Computed values

An In atom (bonded to 5 O at 2.05 to 2.20 Å) in InGaZnO₄ (amorphous) (melt-quench model no. 3, without defects) was studied in LAK on r²SCAN geometries (remark: such values missed their lab check, which had only other elements; a learned potential made the glass), where its ¹¹⁵In NMR quadrupolar coupling parameter C_Q equals 166 MHz.